Simulation summary

r²SCAN gives LaCuBiSb (No. 129) a volume of 26 Å³/atom.
r²SCAN predicts that NaBH4 (P42/nmc) has a volume of 9 Å³/atom.
r²SCAN+rVV10 predicts that the (112̄) surface of thallic chloride (No. 12) has a surface energy of 0.2 J/m2.
r²SCAN predicts that LaNiC2 (Amm2) has a formation energy of -0.3 eV/atom.
PET-MAD, on a structure that it relaxed and DFT didn't predicts that the (011) surface of IrIn₂ (No. 70) has an adsorption energy of H by a learned potential, which relaxed the structure of -0.93 eV, an adsorption energy of CO by a learned potential, which relaxed the structure of -2.39 eV and an adsorption energy of H less that of CO by a learned potential, which relaxed the structure of 1.46 eV.
PBE predicts that TiN/AlN (9 ML)/GaN at −2% strain with In in channel monolayer 3 (remark: planes in order from the GaN) has a sheet density of 21.6 10¹²/cm², a least buckling of a nitride plane of 0.60 Å, a depth of the electron gas of 5.95 Å and a subband splitting of 1.13 eV.
r²SCAN gives NdRh2Sb2 (P4/nmm) a formation energy of -0.9 eV/atom.
r²SCAN predicts that AcPt₂Pb₂ (No. 11) has a formation energy of -0.7 eV/atom.